Calculated properties

- Ni₂In₂O₇ (space group Fd3̄m): DFT-r2SCAN ΔHf -1.36 eV per atom
- PtAuGaSi (space group Pmn2₁): DFT-r2SCAN ΔHf -0.40 eV per atom
- NiCu₃Ga (space group Cm): DFT-r2SCAN ΔHf -0.11 eV per atom
- La₁₂H(NH)(NH₂)₃As₁₀ (space group P1): r2SCAN+D4 ΔHf -1.34 eV per atom
- Fe₃Te₄ (space group C2/c): DFT-r2SCAN ΔHf -0.03 eV per atom
- SrRu₂As₂ (space group I4/mmm): DFT-r2SCAN ΔHf -0.77 eV per atom
- Ba₈Ga₄HfTiTe₂O₂₄ (space group R3̄m): DFT-r2SCAN ΔHf -2.67 eV per atom
- CuTaS₃ (space group P1̄): DFT-r2SCAN ΔHf -0.87 eV per atom
- CdBiSb (space group P1): r2SCAN+rVV10 ΔHf 0.06 eV per atom
- LiY₅Al₃ (space group P6₃/mcm): DFT-r2SCAN ΔHf -0.31 eV per atom
- Li2SrO2 (space group P-3m1): DFT-r2SCAN ΔHf -2.31 eV per atom
- Cs6Ga12Ge13Si4Sb5 (space group F-43m): r2SCAN+rVV10 ΔHf -0.16 eV per atom
- PaRhIr₂Au₂ (space group C2/m): DFT (LDA) ΔHf -0.49 eV per atom
- Na₅Nd₄Au(BO₃)₆ (space group Cm): DFT-r2SCAN ΔHf -2.75 eV per atom
- HfPd5Sb2 (space group I4/mmm): DFT-r2SCAN ΔHf -0.43 eV per atom
- Nd2Ti3O9 (space group Cm): DFT-r2SCAN ΔHf -3.51 eV per atom
- MgCr₂Pt₉ (space group P4/mmm): DFT-r2SCAN ΔHf -0.44 eV per atom
- TmCo₄Sn₆ (space group I4̄2m): DFT-r2SCAN ΔHf -0.12 eV per atom
- In₄SbAs₃ (space group Pmn2₁): DFT-HSE06 ΔHf -0.30 eV per atom
- Li₈Al (space group I4/mmm): DFT-r2SCAN ΔHf -0.03 eV per atom
- Ir3PtSn4 (space group Pmna): DFT-r2SCAN ΔHf -0.35 eV per atom
- Mg₄TiN₄ (space group Cmcm): DFT-r2SCAN ΔHf -1.08 eV per atom
- RhPd₂Al₂Bi (space group P4/nmm): DFT-PBEsol ΔHf -0.74 eV per atom
- TlAg8Mg16Ga7S32 (space group P-42m): r2SCANh ΔHf -1.15 eV per atom
- Bi₂Ge₂S₅ (space group P3̄m1): r2SCAN+rVV10 ΔHf -0.30 eV per atom
- Ti₂GeSeS₄ (space group P2₁/m): DFT-HSE06 ΔHf -1.14 eV per atom
- Th₃Si₂ (space group P4/mbm): DFT-r2SCAN ΔHf -0.68 eV per atom; vs lab value: formation enthalpy -279.6 kJ/mol (298 K)
- Si3As2H6 (space group I213): DFT-r2SCAN ΔHf -0.03 eV per atom
- HgBe₇Te₈ (space group F4̄3m): r2SCAN+rVV10 ΔHf -0.38 eV per atom
- KTi₆Ru₆Al₂Bi₂ (space group Amm2): DFT-r2SCAN ΔHf -0.66 eV per atom
- SrLaAlO4 (space group I4mm): DFT-r2SCAN ΔHf -3.44 eV per atom
- C40 TaGe₂: DFT-r2SCAN ΔHf -0.20 eV per atom